Calculated properties

With ωB97X-D3(BJ), we obtain for gaseous RhO(CH2CHCH2)(CO)2 (remark: a species has a lower, rearranged form) a dipole moment of 5.25 D.
With ωB97X-D3(BJ), we obtain for gaseous VO(CH3O)Cl2 a dipole moment of 3.56 D.
Calculations on gaseous V(CH3NCH2)(N(CH3)2)3 with ωB97X-D3(BJ) (remark: a ground state's spin is unsure) yield a dipole moment of 4.17 D.
Calculations on gaseous Co(acac)(OOH) (acac: acetylacetonate) with ωB97X-D3(BJ) yield a dipole moment of 4.57 D.
With ωB97X-D3(BJ), we obtain for gaseous IrH(SiHCl2)(hfac)(CO)2 (hfac: hexafluoroacetylacetonate) a dipole moment of 2.07 D.
With ωB97X-D3(BJ), we obtain for gaseous Zr(CH3)3Cl a dipole moment of 1.92 D.
With ωB97X-D3(BJ), we obtain for gaseous Nb(OH)2Cl3 a dipole moment of 0.98 D.
With rev-vdW-DF2, we obtain for gaseous Dy(C17H29)2(BH4) (C17H29 has SMILES CC(C)(C)c1cc(C(C)(C)C)[c-](C(C)(C)C)c1) (from the crystal, s.g. C2/c, 2 f.u./primitive cell) a dipole moment of 3.82 D, a mean Dy-C bond length of 2.676 Å and a mean Dy-B bond length of 2.672 Å.